Simulation summary

With r2SCAN+rVV10, we obtain for rhombohedral SrCN2(01-12) grown on orthorhombic ScAlN2(110) [wurtzite (10-10)] a work of separation per unit area of 1.20 J/m^2, a shortest film–substrate distance of 1.98 angstrom and a dipole potential step across the interface of -0.88 eV.

Calculations on cubic Cu(100) grown on cubic Al(100) with r2SCAN+rVV10 yield a work of separation per unit area of 3.21 J/m^2, a shortest film–substrate distance of 2.41 angstrom and a junction contact potential of 0.28 eV.

With r2SCAN+rVV10, we obtain for P42/mnm CoGa3(100) on F-43m AlAs(100) (remark: this method failed a lab check: work of separation) a work of separation per unit area of 1.70 J/m^2.

Calculations on cubic Pt(100) grown on tetragonal WO3(001) with r2SCAN+rVV10 (remark: this method failed a lab check: work of separation) yield a work of separation per unit area of 0.71 J/m^2.